A free-standing 0.64 nm diameter [100] nanowire of NiSi (Pnma) (14 atoms per repeat, as Ni7Si7) was studied in PBEsol on rescaled r2SCAN geometries (remark: partly reconstructed from the ideal cut; functionals differ widely on its moments), where its largest atomic magnetic moment equals 0.00 μB.

The solute element Mn at the (110)-oriented free surface of Mo (molybdenum) (Im$\bar{3}$m, #229) (stepped (5 4 $\bar{1}$) surface without reconstruction, 11.5 Å terraces, steps parallel to [1$\bar{1}$1], one first-layer Mo at the bottom of the step replaced by Mn every 8.1 Å along the step) was studied in RPBE on rescaled PBEsol geometries, where its magnetic moment of Mn equals 2.6 μB.